Q: What does r2SCAN meta-GGA give for Sr2CaAg2 [P4/mbm]?
A: The density of states within about 0.4 eV of the Fermi energy is 0.641 states/eV per atom.

Task: estimate the HISS result for a Sn atom occupying a Mg lattice site in InMg₄Pd₃ [P4/mmm, #123] (1 in 16).
Answer: density of states within about 0.4 eV of the Fermi energy 0.272 states/eV per atom

Q: What does DFT (PBEsol) give for a N atom occupying an O lattice site in Cu₆LuO₈ [I4/mmm, #139] (1 in 16)?
A: The density of states within about 0.4 eV of the Fermi energy is 0.452 states/eV per atom.

Q: What does BEEF-vdW give for a Ge atom occupying a Ga lattice site (8-fold site) in Al₄BaGa₃ [P4/mmm, #123] (1 in 24)?
A: The density of states within about 0.4 eV of the Fermi energy is 0.241 states/eV per atom.